Crystal  Case  Theory  Remark  Lowest-energy charge state when the Fermi level lies at the valence band edge of bixbyite In2O3 [e]  Most stable charge state for EF at the bixbyite In2O3 CBM [e]
O_i near the a-Al2O3/bixbyite In2O3(001) interface  5.0 Å into the amorphous Al2O3 from interface 1, bonded to 2 Al + 1 O at charge 0, bonded to 3 Al at charge -2  DFT-HSE06  one site in one model; shallow levels aren't counted; its depth differs with its charge  0.00  -2